First-principles data

We ran r2SCAN on titanium at the hafnium position paired with yttrium at the hafnium position (TiHf–YHf) in baddeleyite-type hafnium oxide (charge -1, atom: Y with 7 O at 2.16 to 2.35 Å, part of the defect) and found that its Bader charge of Y (ground state) is 2.23 e.